Ga5InSrBa4 (P-6m2, hexagonal) was studied in r2SCAN, where its permittivity at 633 nm (ε1) equals 2.0 and its permittivity at 633 nm (ε2) equals 18.
Within r2SCAN, AgPd7Ge2 (I4/mmm, tetragonal) is found to have a permittivity at 633 nm (ε1) of -7.5 and a permittivity at 633 nm (ε2) of 15.
AlV4C2As (P-6m2, hexagonal) was studied in r2SCAN, where its permittivity at 633 nm (ε1) equals 3.7 and its permittivity at 633 nm (ε2) equals 20.
Within r2SCAN, Zn3Au2NiSc3 (P-62m, hexagonal) is found to have a permittivity at 633 nm (ε1) of -7.0 and a permittivity at 633 nm (ε2) of 19.
C24H24Cl6Sb (P-1, triclinic) was studied in r2SCAN+rVV10, where its permittivity at 633 nm (ε1) equals 4.8 and its permittivity at 633 nm (ε2) equals 2.2.
Within r2SCAN, Ga5Ir2 (C2/c, monoclinic) is found to have a permittivity at 633 nm (ε1) of 11 and a permittivity at 633 nm (ε2) of 23.
Ga2AuSr2 (C2/m, monoclinic) was studied in r2SCAN, where its permittivity at 633 nm (ε1) equals -6.3 and its permittivity at 633 nm (ε2) equals 17.
Within r2SCAN, SnZnTi4N2 (P-6m2, hexagonal) is found to have a permittivity at 633 nm (ε1) of -0.23 and a permittivity at 633 nm (ε2) of 20.
Sc4TiN4 (I4/m) was studied in r2SCAN, where its permittivity at 633 nm (ε1) equals 0.50 and its permittivity at 633 nm (ε2) equals 4.4.
Within r2SCAN, In5Mg4 (I4/mmm, tetragonal) is found to have a permittivity at 633 nm (ε1) of -39 and a permittivity at 633 nm (ε2) of 16.
AlCuPt2Y (I-4m2, tetragonal) was studied in r2SCAN, where its permittivity at 633 nm (ε1) equals -7.6 and its permittivity at 633 nm (ε2) equals 13.
Within r2SCAN, SrF (Fddd, orthorhombic) is found to have a permittivity at 633 nm (ε1) of -2.5 and a permittivity at 633 nm (ε2) of 2.2.
Within r2SCAN, Zn2Pt2Sr (I4/mmm, tetragonal) is found to have a permittivity at 633 nm (ε1) of 2.5 and a permittivity at 633 nm (ε2) of 16.
Y2AgZn3Al4 (P-4m2) was studied in r2SCAN, where its permittivity at 633 nm (ε1) equals 1.4 and its permittivity at 633 nm (ε2) equals 22.
Ti2Ni2Pd (P4/mbm) was studied in r2SCAN, where its permittivity at 633 nm (ε1) equals 9.5 and its permittivity at 633 nm (ε2) equals 21.
Within r2SCAN, Ru5Zr4Sc (P4/mmm, tetragonal) is found to have a permittivity at 633 nm (ε1) of 2.9 and a permittivity at 633 nm (ε2) of 23.